Calculated properties

HSE06 hybrid DFT predicts that Hf incorporated on the Ti sublattice in cubic Gd2Ti2O7 [Fd-3m, #227] (1 in every 8 substituted) (remark: doubtful: the cells may differ in a second way, such as a distortion that only some of them made, so their differences needn't come from the stated change) has a theoretical maximum bandgap in the neighbourhood of the Fermi energy of 4.574 eV and a theoretical occupied-unoccupied gap of 4.574 eV. In the lab, undoped Gd2Ti2O7 (cubic pyrochlore, Fd-3m) shows a band gap of 3.5 eV. HSE06 hybrid DFT predicts that Se incorporated on the Te sublattice (next to 4 Cd) in orthorhombic Cd3HgTe4 [Amm2, #38] (1 in every 16 substituted) has a theoretical maximum bandgap in the neighbourhood of the Fermi energy of 0.990 eV and a theoretical occupied-unoccupied gap of 0.990 eV. Measurements on Cd0.75Hg0.25Te (alloy, F-43m) find an optical gap of 1.03 eV (film, electrodeposited, annealed at 300 C, optical absorption).